With optPBE-vdW, we obtain for monoclinic LiGe2P3 in Cc, monoclinic an atomic volume of 21 Å³ per atom. Calculations on CaZnO2 in Pmmn with PET-OMAD-S (machine-learned potential) yield an atomic volume of 12 Å³ per atom. Calculations on PbMgSn3Se2Te3 in Amm2 (-1% biaxial strain in the (001) plane) with PET-OMat-S (machine-learned potential) yield an atomic volume of 30 Å³ per atom. Calculations on trigonal TiPt2S3Se3 in P3m1, trigonal (+0.8% equibiaxial strain in (0001)) with rev-vdW-DF2 yield an atomic volume of 20 Å³ per atom. With DFT (PBEsol), we obtain for LuGaH4F2 in I4/mmm an atomic volume of 15 Å³ per atom. Calculations on Y7Ni2TeSe in Imm2 (-0.5% uniaxial strain along [001]) with DFT (r2SCAN) yield an atomic volume of 26 Å³ per atom. Calculations on orthorhombic TiWMoCo in Imm2, orthorhombic (+1% [010] uniaxial strain) with EAM (force field) yield an atomic volume of 15 Å³ per atom. With optB88-vdW, we obtain for orthorhombic La2CuN3 in Immm, orthorhombic an atomic volume of 15 Å³ per atom.